First-principles data

trigonal cesium hexafluorozirconate (Cs<sub>2</sub>ZrF<sub>6</sub>) (P-3m1), Al<sub>Zr</sub> by r2SCAN with HSE06 band edges (remark: further charges may be stable) => (0/1-) charge transition level above the VBM 3.90 eV, (0/1-) charge transition level below the CBM 5.32 eV
rhombohedral Cu<sub>4</sub>S<sub>16</sub>Zr<sub>7</sub> (R3m), Cl<sub>S</sub>, site multiplicity 9, Wyckoff letter b, coordinates 0.17, 0.83, 0.02 by r2SCAN with HSE06 band edges => (1+/0) charge transition level above the VBM 1.08 eV, (1+/0) charge transition level below the CBM 0.01 eV